DFT results

Compound	Space group	System	Functional	Remark	Result	measured
calcium wolframate (CaWO$_{4}$)	C2/c	Zr on the Ca site (Zr$_\text{Ca}$), on 1 of 4 sublattice sites	PBEsol	doubtful: it relaxed to a cell whose proportions differ from the given one's by over 8%	calculated widest band gap in the vicinity of the Fermi level 2.980 eV; calculated E$_{gap}$ (HOMO-LUMO) 0.000 eV	-
VB$_{2}$F$_{8}$	C2/m	-	r²SCAN+D3(BJ)	-	calculated widest band gap in the vicinity of the Fermi level 2.953 eV; calculated E$_{gap}$ (HOMO-LUMO) 2.953 eV	-
germylpotassium (KGeH$_{3}$)	Pmn2$_{1}$	neutral Ge monovacancy (V$_\text{Ge}$), calculated in a cell of 40 atoms	HISS	-	calculated widest band gap in the vicinity of the Fermi level 3.442 eV; calculated E$_{gap}$ (HOMO-LUMO) 3.442 eV	-
Pb4Se3Te	I4/mmm	neutral Te interstitial, 32-atom cell	HISS	-	calculated widest band gap in the vicinity of the Fermi level 0.730 eV; calculated E$_{gap}$ (HOMO-LUMO) 0.730 eV	-
NaRhSe2	R-3m	neutral Rh-on-Na antisite, 28-atom cell	r²SCAN50	-	calculated widest band gap in the vicinity of the Fermi level 3.682 eV; calculated E$_{gap}$ (HOMO-LUMO) 3.682 eV; total magnetic moment per cell 2 μ_B; maximum spin magnetic moment on a single atom 1.711 μ_B	-
CuBiSe$_{2}$	Pnma	-	HISS+SOC	-	calculated widest band gap in the vicinity of the Fermi level 0.916 eV; calculated E$_{gap}$ (HOMO-LUMO) 0.916 eV	-
I6K2LaRb	R3	-	r2SCAN	-	calculated widest band gap in the vicinity of the Fermi level 3.709 eV; calculated E$_{gap}$ (HOMO-LUMO) 3.709 eV	-
La$_{3}$YO$_{6}$	R$\bar{3}$	-	HSE06	-	calculated widest band gap in the vicinity of the Fermi level 5.383 eV; calculated E$_{gap}$ (HOMO-LUMO) 5.383 eV	-
calcium difluoride (CaF$_{2}$)	P$\bar{6}$2m	-	r2SCAN	-	calculated widest band gap in the vicinity of the Fermi level 7.855 eV; calculated E$_{gap}$ (HOMO-LUMO) 7.855 eV	CaF2 (Fm-3m): band gap = 12.0 eV (298 K)
SrAgBiSe$_{3}$	P2$_{1}$/m	Sb on the Bi site (Sb$_\text{Bi}$), on 1 of 4 sublattice sites	evGW@r²SCAN	-	calculated widest band gap in the vicinity of the Fermi level 1.637 eV; calculated E$_{gap}$ (HOMO-LUMO) 1.637 eV	-
AgSbO3	C2/m	-	GW (G₀W₀@r²SCAN)	-	calculated widest band gap in the vicinity of the Fermi level 1.755 eV; calculated E$_{gap}$ (HOMO-LUMO) 1.755 eV	AgSbO3 (phase not stated): band gap = 2.4 eV
Ba2SiTe4	P21/m	Sr substituting for Ba (site 2 of 2), 1 in 8	HSE06	-	calculated widest band gap in the vicinity of the Fermi level 1.812 eV; calculated E$_{gap}$ (HOMO-LUMO) 1.812 eV	-